DFT results

[LDA on r²SCAN+rVV10 geometries] W/o-Hf0.5Zr0.5O2/W stack in short circuit ((001)-oriented Pca2_1 film, (110)-oriented metal), 8 cation planes thick, ordered alloy, bcc W strained to fit the film, abrupt single-domain model, polarization counted from cubic fluorite, with Ta in place of all the outermost cations and 1/2 O added for each outermost cation at its top interface, polarized toward the top interface (remark: the same calculation in HSE06 missed its lab check): electron Schottky barrier height with polarization pointing away from the interface = 1.26 eV, electron barrier height for polarization directed toward the interface = 0.98 eV, hole Schottky barrier height with polarization pointing away from the interface = 2.73 eV, hole barrier height for polarization directed toward the interface = 3.01 eV